| Formula | Symmetry | Method | Result |
|---|---|---|---|
| MnCrVSe$_4$ | Cm | DFT-r2SCAN | rms displacement at 298 K (Mn, a) 0.103 Å; rms displacement at 298 K (Mn, b) 0.104 Å; rms displacement at 298 K (Mn, c) 0.097 Å; rms displacement at 298 K (Cr, a) 0.084 Å; rms displacement at 298 K (Cr, b) 0.085 Å; rms displacement at 298 K (Cr, c) 0.091 Å |
| MgMnN$_2$ | R$\bar{3}$m | DFT-r2SCAN | rms displacement at 298 K (Mg, c) 0.063 Å; rms displacement at 298 K (Mg, perpendicular to c) 0.062 Å; rms displacement at 298 K (Mn, c) 0.050 Å; rms displacement at 298 K (Mn, perpendicular to c) 0.052 Å; rms displacement at 298 K (N, c) 0.058 Å; rms displacement at 298 K (N, perpendicular to c) 0.058 Å |
| Cs$_2$Cu$_2$TiSe$_4$ | P4$_2$/mcm | r2SCAN+rVV10 | rms displacement at 298 K (Cs, c) 0.132 Å; rms displacement at 298 K (Cs, perpendicular to c) 0.129 Å; rms displacement at 298 K (Cu, c) 0.135 Å; rms displacement at 298 K (Cu, perpendicular to c) 0.117 Å; rms displacement at 298 K (Ti, c) 0.097 Å; rms displacement at 298 K (Ti, perpendicular to c) 0.086 Å |
| Gd$_3$ONSe$_2$ | C2/m | DFT-r2SCAN | rms displacement at 298 K (N, a) 0.077 Å; rms displacement at 298 K (N, b) 0.079 Å; rms displacement at 298 K (N, c) 0.087 Å; rms displacement at 298 K (Se, a) 0.108 Å; rms displacement at 298 K (Se, b) 0.080 Å; rms displacement at 298 K (Se, c) 0.092 Å |
| MnIn(BO$_3$)$_2$ | P$\bar{1}$ | r2SCAN+U | rms displacement at 298 K (Mn, a) 0.056 Å; rms displacement at 298 K (Mn, b) 0.060 Å; rms displacement at 298 K (Mn, c) 0.061 Å; rms displacement at 298 K (In, a) 0.063 Å; rms displacement at 298 K (In, b) 0.063 Å; rms displacement at 298 K (In, c) 0.066 Å |
| LiLa2MoO6 | P21/c | r2SCAN+U | rms displacement at 298 K (Li, a) 0.134 Å; rms displacement at 298 K (Li, b) 0.127 Å; rms displacement at 298 K (Li, c) 0.119 Å; rms displacement at 298 K (La, a) 0.084 Å; rms displacement at 298 K (La, b) 0.086 Å; rms displacement at 298 K (La, c) 0.081 Å |
| LaHfSbO6 | P-31c | DFT-r2SCAN | rms displacement at 298 K (O, c) 0.091 Å; rms displacement at 298 K (O, perpendicular to c) 0.086 Å |
| BaTm$_2$ZnO$_5$ | Pnma | DFT-r2SCAN | rms displacement at 298 K (Zn, a) 0.073 Å; rms displacement at 298 K (Zn, b) 0.072 Å; rms displacement at 298 K (Zn, c) 0.064 Å; rms displacement at 298 K (O, a) 0.079 Å; rms displacement at 298 K (O, b) 0.080 Å; rms displacement at 298 K (O, c) 0.082 Å |
| β-MnB$_4$O$_7$ | - | r2SCAN+U | rms displacement at 298 K (Mn, a) 0.067 Å; rms displacement at 298 K (Mn, b) 0.070 Å; rms displacement at 298 K (Mn, c) 0.063 Å; rms displacement at 298 K (B, a) 0.059 Å; rms displacement at 298 K (B, b) 0.058 Å; rms displacement at 298 K (B, c) 0.058 Å |
| ZnInGaTe$_4$ | I$\bar{4}$ | r2SCAN+rVV10 | rms displacement at 298 K (Zn, c) 0.134 Å; rms displacement at 298 K (Zn, perpendicular to c) 0.126 Å; rms displacement at 298 K (In, c) 0.114 Å; rms displacement at 298 K (In, perpendicular to c) 0.123 Å; rms displacement at 298 K (Ga, c) 0.117 Å; rms displacement at 298 K (Ga, perpendicular to c) 0.115 Å |
| Ca$_4$FeO$_5$ | C2/m | r2SCAN+U | rms displacement at 298 K (O, a) 0.077 Å; rms displacement at 298 K (O, b) 0.085 Å; rms displacement at 298 K (O, c) 0.077 Å |
| LiBa$_2$AlS$_4$ | P2$_1$/m | r2SCAN+rVV10 | rms displacement at 298 K (Li, a) 0.121 Å; rms displacement at 298 K (Li, b) 0.130 Å; rms displacement at 298 K (Li, c) 0.143 Å; rms displacement at 298 K (Ba, a) 0.100 Å; rms displacement at 298 K (Ba, b) 0.134 Å; rms displacement at 298 K (Ba, c) 0.089 Å |
| YZnSn | P6$_3$/mmc | DFT-r2SCAN | rms displacement at 298 K (Y, c) 0.085 Å; rms displacement at 298 K (Y, perpendicular to c) 0.087 Å; rms displacement at 298 K (Zn, c) 0.124 Å; rms displacement at 298 K (Zn, perpendicular to c) 0.085 Å; rms displacement at 298 K (Sn, c) 0.089 Å; rms displacement at 298 K (Sn, perpendicular to c) 0.078 Å |
| LuAlO$_3$ | Pnma | DFT-r2SCAN | rms displacement at 298 K (Lu, a) 0.056 Å; rms displacement at 298 K (Lu, b) 0.060 Å; rms displacement at 298 K (Lu, c) 0.060 Å; rms displacement at 298 K (Al, a) 0.057 Å; rms displacement at 298 K (Al, b) 0.054 Å; rms displacement at 298 K (Al, c) 0.056 Å |
| arsenopyrite-type FeAsTe | - | DFT-r2SCAN | rms displacement at 298 K (Fe, a) 0.056 Å; rms displacement at 298 K (Fe, b) 0.055 Å; rms displacement at 298 K (Fe, c) 0.055 Å; rms displacement at 298 K (As, a) 0.062 Å; rms displacement at 298 K (As, b) 0.061 Å; rms displacement at 298 K (As, c) 0.061 Å |
| weberite-type Sm$_3$TaO$_7$ | C222$_1$ | DFT-r2SCAN | rms displacement at 298 K (Sm, a) 0.075 Å; rms displacement at 298 K (Sm, b) 0.069 Å; rms displacement at 298 K (Sm, c) 0.065 Å; rms displacement at 298 K (Ta, a) 0.066 Å; rms displacement at 298 K (Ta, b) 0.055 Å; rms displacement at 298 K (Ta, c) 0.056 Å |